First-principles data

With PBEsol on HSE06 geometries, we obtain for a Ga–vacancy defect pair (Ga_Al–v_Al) in sapphire (alumina) (charge -2, spin 1/2, about C1 symmetry, nucleus: O with 4 Al at 1.86 to 2.04 Å, 2.48 Å from the atom with the most spin) a ¹⁷O A_iso of -11.1 MHz, an anisotropic ¹⁷O hyperfine coupling constant b (A∥ = a + 2b) of -22.8 MHz, a ¹⁷O C_Q of -1.01 MHz and a local spin population from Voronoi analysis of 0.140 electrons.
Calculations on a Sr–Cu defect pair (Sr_Hf–Cu_i) in monoclinic hafnium oxide (P2_1/c, #14) (charge +2, spin 1/2, about C1 symmetry, nucleus: O with 2 Hf at 2.04 to 2.08 Å, 1 O at 2.09 Å and 1 Sr at 2.37 Å, with the most spin) with HSE yield a ¹⁷O A_iso of -51.7 MHz, an anisotropic ¹⁷O hyperfine coupling constant b (A∥ = a + 2b) of -93.5 MHz, a ¹⁷O C_Q of -9.55 MHz, a η_Q of 0.29, a local spin population from Voronoi analysis of 0.570 electrons and a s-orbital spin population in the atom's PAW sphere of 0.010 electrons.